First-principles data

crystal; case; method; remark; s-channel spin population in the atom's projector augmented-wave sphere [electrons]; on-site p spin magnetisation within the PAW radius [electrons]; d-orbital spin population in the atom's PAW sphere [electrons]
low-density amorphous InGaZnO4 (4.75 g/cm³); "In atom (neighbours O at 2.06, 2.16 and 2.18 Å; H at 1.97 Å; nearest metal Zn at 2.80 Å; 1.59 Å from the defect) with the most spin in its sphere at an O vacancy holding one H (charge 0; as H on metal; the missing O was bonded to 2 In and 1 Zn; nearest metals In at 1.6 Å, Zn at 2.4 Å, In at 2.4 Å, Ga at 3.0 Å and In at 3.7 Å)"; r2SCAN; "a learned potential made the glass; it may ionize in a larger cell; this form is never the stable one in HSE06"; 0.086; 0.059; 0.011